Computed values

formula	space group	method	remark	result
TlCoPO4	P21	r2SCAN+U	the magnetic order is undecided	magnetic moment 0.00 μ_B/atom
MoWSeS3	P3m1, no. 156	r2SCAN+rVV10	-	calculated band gap 0.78 eV